{"compound": "Zn2TeSe", "space_group": "P-4m2", "method": "r2SCAN and r2SCAN+rVV10", "highest polar longitudinal frequency [cm-1]": 229}
{"compound": "Na3Sn2ClF6", "space_group": "R-3c", "method": "r²SCAN", "highest polar longitudinal frequency [cm-1]": 509}
{"compound": "RhSbP", "space_group": "P21/c", "method": "r²SCAN", "highest polar longitudinal frequency [cm-1]": 405}
{"compound": "BiGaTeO6", "space_group": "P312", "method": "r²SCAN", "highest polar longitudinal frequency [cm-1]": 724}
{"compound": "Cr3RhS6", "space_group": "R-3", "method": "r2SCAN and HSE06", "highest polar longitudinal frequency [cm-1]": 385}
{"compound": "tellurium(IV) oxide (TeO2)", "space_group": "C2", "method": "r²SCAN", "highest polar longitudinal frequency [cm-1]": 791}
{"compound": "MnTi(BO3)2", "space_group": "R-3", "method": "r2SCAN+U and HSE06", "highest polar longitudinal frequency [cm-1]": 1397}
{"compound": "Cu2Ga2TeSe3", "space_group": "C2", "method": "r²SCAN", "highest polar longitudinal frequency [cm-1]": 253}
{"compound": "Rb2Ba6Sb5HO", "space_group": "I4/mcm", "method": "r2SCAN and r2SCAN+rVV10", "highest polar longitudinal frequency [cm-1]": 988}
{"compound": "NaZnHP2O7", "space_group": "P-1", "method": "r²SCAN", "highest polar longitudinal frequency [cm-1]": 2341}
{"compound": "AsPO5", "space_group": "P212121", "method": "r²SCAN", "highest polar longitudinal frequency [cm-1]": 1181}
{"compound": "LiLaTiO4", "space_group": "P4/nmm", "method": "r²SCAN", "highest polar longitudinal frequency [cm-1]": 886}
{"compound": "filled skutterudite CeFe4P12", "method": "r²SCAN", "highest polar longitudinal frequency [cm-1]": 442}
{"compound": "CaHfSi2O7", "space_group": "C2", "method": "r²SCAN", "highest polar longitudinal frequency [cm-1]": 1097}
{"compound": "Na2AgF4", "space_group": "P21/c", "method": "r2SCAN and HSE06", "highest polar longitudinal frequency [cm-1]": 496}
{"compound": "Ag2Ga2Te3S", "space_group": "C2", "method": "r2SCAN and r2SCAN+rVV10", "highest polar longitudinal frequency [cm-1]": 343}
{"compound": "MnCl2·2H2O", "space_group": "C2/m", "method": "r2SCAN+U+rVV10 and HSE06", "remark": "has imaginary modes", "highest polar longitudinal frequency [cm-1]": 3663}
{"compound": "Y4N2Se2S", "space_group": "C2/m", "method": "r²SCAN", "highest polar longitudinal frequency [cm-1]": 694}
{"compound": "MgZrPd2Sb2", "space_group": "I-42d", "method": "r²SCAN", "highest polar longitudinal frequency [cm-1]": 228}
{"compound": "apatite-type Ba2La3Si3O12F", "method": "r²SCAN", "highest polar longitudinal frequency [cm-1]": 984}
{"compound": "tungstia (WO3)", "space_group": "Cmcm", "method": "r²SCAN", "highest polar longitudinal frequency [cm-1]": 1013}
{"compound": "Pb2(BO3)Br", "space_group": "P321", "method": "r²SCAN", "highest polar longitudinal frequency [cm-1]": 1272}
{"compound": "Ba2MgAs2", "space_group": "Cmc21", "method": "r2SCAN and r2SCAN+rVV10", "highest polar longitudinal frequency [cm-1]": 277}
{"compound": "lithium tetrachlorogallate (LiGaCl4)", "space_group": "P21/c", "method": "r²SCAN", "highest polar longitudinal frequency [cm-1]": 417}